RPBE ΔSCF on r²SCAN+rVV10 geometries predicts that a surface Co atom (bonded to H and 9 Co, and to B of the adsorbate; 0.1 Å above the adsorbate-free surface's top heavy atom; one of 2 alike) beside the adsorbed product of the step BH3 → BH2* + H* on pristine Co(0001) (coverage = 1.19/nm2) (remark: its lab check passed, but had no case like this; the product may have lower forms; about the mean of a spin-split line) has a cobalt 2p3/2 core-electron binding energy shift (ΔCEBE) from the same level in the substrate of -0.09 eV.